Computed values

crystal, symmetry, case, theory, remark, result
BaPt2CuGa4, "R-3m, No. 166", -, DFT-PBEsol, -, density of states N(E) averaged over approximately E_F ± 0.4 eV 0.424 states/eV per atom
Nb4WCr3N4, "Amm2, No. 38", "neutral missing nitrogen atom (v(N)) (site 3 of 3), pure-element reservoirs, 24-atom supercell", DFT-PBEsol, -, ΔE_f 2.82 eV
L12 Pd3Sn, -, "lead-on-tin substitution (Pb(Sn)), on 1 of 8 sublattice sites", DFT-r2SCAN, -, lattice constant a 4.011 Å; average bond length at the dopant site (12 nearest neighbors) 2.869 Å; volumetric strain based on volume per atom 0.654 %
Y3GaO, Pm-3m, -, DFT-r2SCAN, -, density of states N(E) averaged over approximately E_F ± 0.4 eV 0.581 states/eV per atom
SrMgZn, "P-6m2, No. 187", "cadmium-on-zinc substitution (Cd(Zn)), on 1 of 12 sublattice sites", rev-vdW-DF2, -, density of states N(E) averaged over approximately E_F ± 0.4 eV 0.761 states/eV per atom
NbCo2, "Fd-3m, No. 227", "iron-on-niobium substitution (Fe(Nb)), on 1 of 8 sublattice sites", PBEsol+DMFT, -, largest long-lived d-shell local moment in the paramagnetic state 1.564 Bohr magnetons; largest instantaneous d-electron local moment 2.243 Bohr magnetons
Sc5ZrIn4, "P4/mmm, No. 123", "(110)-oriented surface, 7.0 Å thick film", DFT (LDA), doubtful: it includes the strain energy of another functional's geometry, surface energy γ 1.38 J/m^2
Pd2AuZn3, "P4/mmm, No. 123", -, DFT-PBEsol, -, bulk modulus K 156 GPa
BeTlSbCl6, P3, "sheet, 2 layers", DFT-HSE06, -, electron band mass 6.38 m0
Ba2PtPdGa6, "R-3m, No. 166", "(11-20)-oriented surface, 13.1 Å thick film", DFT-PBEsol, "doubtful: the cells may differ in a second way, such as a distortion that only some of them made, so their differences needn't come from the stated change", surface energy γ 0.85 J/m^2
Ta2Ti2Cu3, "P3m1, No. 156", -, EAM (force field), -, isotropic shear modulus μ (Hill approximation) 29.45 GPa; Young's modulus (Voigt–Reuss–Hill average) 81.66 GPa; maximum phonon frequency at Γ (simulation cell) 346.6 1/cm; ΔE_mix vs. P6/mmm Ta4Cu3 and P6/mmm Ti4Cu3 70.91 meV atom⁻¹; ν (Hill average) 0.386; polycrystalline longitudinal elastic wave velocity v_l 3.958 km s⁻¹
Ti2PdSiGe, "Pmc2_1, No. 26", -, DFT-PBEsol, -, polycrystalline longitudinal elastic wave velocity v_l 6.499 km s⁻¹; v_t (polycrystal) 3.710 km s⁻¹; Debye characteristic temperature from elastic data 498.4 K
BaPbHf2O6, "Amm2, No. 38", "neutral barium self-interstitial (Ba(i)), pure-element reservoirs, 30-atom supercell", DFT-HSE06, doubtful: two programs disagree under PBEsol, ΔE_f 2.42 eV
BeAg2GeSe4, I-4, "Bi substituting for Se, 1 in 16", DFT-HSE06, -, lattice constant a 5.966 Å; lattice constant c 10.60 Å; average bond length at the dopant site (4 nearest neighbors) 2.718 Å; volumetric strain based on volume per atom 1.973 %
Ga3PAs2, "P3m1, No. 156", "tellurium-on-phosphorus substitution (Te(P)) (site 2 of 2), dopant: Te, 25%", DFT-HSE06, "doubtful: the moment doesn't fit the electron count, so bands are partly filled on this k-mesh", calculated largest gap near E_F 0.761 eV; calculated energy of the lowest unoccupied state relative to the highest occupied state 0.000 eV; total spin magnetic moment of the cell 0.556 Bohr magnetons; highest spin moment of any atom 0.110 Bohr magnetons
MgVO3, "Cmcm, No. 63", "zinc-on-vanadium substitution (Zn(V)), dopant: Zn, 8.33%", DFT-HSE06, -, calculated energy of the lowest unoccupied state relative to the highest occupied state 1.683 eV; total spin magnetic moment of the cell 9 Bohr magnetons; highest spin moment of any atom 0.796 Bohr magnetons